Computed values

When Ga18InLa5Ca6O6S36 (P1) is calculated with HSE06 hybrid DFT, the calculated E_g is 2.70 eV.
When Ni2ZrHfGe2 (P-4m2) is calculated with HSE06 hybrid DFT, the calculated E_g is 0.77 eV.
When TiFeNaO4 (Pmc2_1) is calculated with r2SCAN+U, the calculated E_g is 2.04 eV.
When Hg4Ti6Ta4O25 (P2) is calculated with r2SCAN+U, the calculated E_g is 2.29 eV.
We ran HSEsol on Sc24GeTe12S23 (Pmm2) and found that its calculated E_g is 0.80 eV.
When Sn2Ca3Se5 (I4/mmm) is calculated with r2SCAN+rVV10, the calculated E_g is 0.27 eV.
When Ti7Ge16OsO48 (P2) is calculated with HSE06 hybrid DFT, the calculated E_g is 2.07 eV.
When Sc8BaAs4Se6 (Cmcm) is calculated with r2SCAN meta-GGA, the calculated E_g is 0.00 eV.
When Ra3SiO5 (I4/mcm) is calculated with HSE06 hybrid DFT, the calculated E_g is 4.59 eV.
We ran r2SCAN0 on Sr3Y8CuF32 (Pm) and found that its calculated E_g is 6.88 eV.
When In2Se2S (P3m1) is calculated with r2SCAN+rVV10, the calculated E_g is 0.13 eV.
When AgMgZnAlTe4 (Pc) is calculated with HSE06 hybrid DFT, the calculated E_g is 2.52 eV.
When WScBa2O6 (Fm-3m) is calculated with r2SCAN meta-GGA, the calculated E_g is 0.00 eV.
We ran HSE06 hybrid DFT on K2S3O6 (Pnma) and found that its calculated E_g is 5.07 eV.
We ran HSE06+D3 on Al2S3 (R3m) and found that its calculated E_g is 2.83 eV. In experiments on Al2S3 (P61), the band gap is 4.1 eV.
We ran r2SCAN meta-GGA on SnPt2Cs (P6_3/mmc) and found that its calculated E_g is 0.00 eV.
We ran HSE06 hybrid DFT on calcite-type GaBO3 (R-3c) and found that its calculated E_g is 6.21 eV.
We ran HSE06 hybrid DFT on Ge2As2S5 (P-3m1) and found that its calculated E_g is 0.86 eV.
We ran r2SCANh on Sc31AgSe32S16 (P-1) and found that its calculated E_g is 0.89 eV.
We ran HSE06 hybrid DFT on Zn3BaO4 (P3_121) and found that its calculated E_g is 3.10 eV.
We ran DD-r2SCANH with spin-orbit coupling on Rb2Si4O9 (P6_3/m) and found that its calculated E_g is 8.94 eV.
We ran HSE06 with spin-orbit coupling on Sn2Li2TeSe2 (R-3m) and found that its calculated E_g is 0.95 eV.
We ran r2SCAN+rVV10 on Cu10Li12Te11 (P1) and found that its calculated E_g is 1.53 eV.
We ran r2SCAN meta-GGA on Ti2Pt2Li2O9 (P-1) and found that its calculated E_g is 1.87 eV.